Simulation summary

compound; symmetry; method; remark; formation energy from the elements [eV/atom]
Ag2ZnSiSe4; Pmn21; SCAN; doubtful: it includes the strain energy of another functional's geometry; -0.41
ordered SrMgSe₀.₅S₁.₅; Pmm2, #25; r²SCAN; -; -1.97
Na2AcLaSe4; P2/m; r²SCAN; -; -2.02
CdLi₄N₂; R3̄m, #166; GGA-PBEsol; -; -0.33
ordered HgS₀.₈Te₀.₂; I4̄m2, #119; GGA-PBEsol; -; -0.17
CdGeIn₄O₈; R3m, #160; SevenNet-l3i5 (machine-learned potential); -; -1.39
Zn₂Cd₃MgSe₆; P3m1, #156; PBEsol+D3; doubtful: it includes the strain energy of another functional's geometry; -0.65
ordered Ba₃Mg₀.₅Zn₀.₅O₄; R32, #155; MACE-MPA-0 (machine-learned potential); -; -2.45
Al₂CuAgS₄; I4̄2m, #121; HSE; -; -0.90
ordered Zn₀.₂₅Cd₀.₇₅S₀.₂₅Se₀.₅Te₀.₂₅; P1, #1; GGA-PBEsol; -; -0.55
Al₃PtTa₂; R3̄m, #166; PET-MAD-S 1.6 (machine-learned potential); -; -0.67
PbLaAgSeTe2; Cmcm; vdW-DF-cx; doubtful: it includes the strain energy of another functional's geometry; -0.85